Calculations on Br/Cu(111) with 18.2 Br atoms nm⁻² adsorbed on the originally clean surface (surface unit cell of 0.66 nm²) with r2SCAN+rVV10 (remark: a rebuilt layer, which a real surface needn't reach; this method missed its lab check on level shifts) yield a work function Φ of 5.91 eV and a ΔΦ relative to the unmodified surface of 0.96 eV. Calculations on an adlayer of Cp on Sc/Si-terminated ScSi(010) (axes c < a < b) (1.6 nm² cell) with rev-vdW-DF2 (remark: at best metastable in rev-vdW-DF2; a forced packing, past saturation; lies above a mixture of thinner and denser layers in rev-vdW-DF2) yield a work function Φ at 6.3 nm⁻² of 4.39 eV and an adsorbate Bader charge, averaged over the adlayer, at 6.3 adsorbates/nm² of -0.47 e. Calculations on an adlayer of CO on Si-terminated CoSi2(111) (1.12 nm² cell) with rev-vdW-DF2 (remark: the surface itself rearranges; at best metastable in rev-vdW-DF2; a forced packing, past saturation) yield a work function Φ at 14.3 nm⁻² of 5.18 eV and an adsorbate Bader charge, averaged over the adlayer, at 14.3 adsorbates/nm² of -0.78 e. With r2SCAN+rVV10, we obtain for Pt adatom on substrate-free graphene with a nanopore of four missing atoms (one C and its three nearest neighbours) (as-landed position, N_sheet = 68 with PBC) a work function of the atom-bearing side of 4.51 eV. With PBEsol on rescaled r2SCAN geometries, we obtain for a free-standing [110] nanowire (d = 1.26 nm) of moly disilicide [I4/mmm, No. 139] (42 atoms/cell, cell formula Mo₁₄Si₂₈) (remark: this method missed its lab check on elements' work functions) a work function of 4.36 eV. Calculations on a free-standing [110] nanowire (d = 1.69 nm) of iridium [Fm3̄m, No. 225] (43 atoms/cell) with r²SCAN (remark: this method missed its lab check on elements' work functions) yield a work function of 5.35 eV. Calculations on O-covered cubic TaN(100) at a coverage of 2.6 O atoms/nm², starting from the clean surface (surface unit cell of 0.77 nm²) with RPBE//r2SCAN+rVV10 (remark: a rebuilt layer, which a real surface needn't reach; r2SCAN+rVV10's magnetism here may be an artefact; the starting surface has a lower form) yield a work function Φ of 4.59 eV and a ΔΦ relative to the unmodified surface of 1.65 eV. With r2SCAN+rVV10, we obtain for pseudomorphic V on Pt(111) (3 monolayers) (remark: the slab's magnetism may be an artefact) a work function Φ of 4.15 eV, a shortest bond from the contact layer to a substrate Pt atom of 2.61 angstrom, a Bader atomic charge averaged over the first layer of 0.49 e, a layer-resolved Hirshfeld spin moment per atom of the top layer, absolute value of 1.59 μ_B and a surface d-band center vs. E_F, top layer of 0.71 eV.